Computed values

hafnium vanadium carbide HfV4C3 (space group P6_3/mmc), +2% [0001] uniaxial strain, lateral dimensions fixed by optB88-vdW => density of states within about 0.4 eV of the Fermi energy 0.723 states/eV per atom
hafnium tantalum nitride Hf5TaN6 (space group Amm2), +1.6% (001) biaxial strain by LDA => density of states within about 0.4 eV of the Fermi energy 0.299 states/eV per atom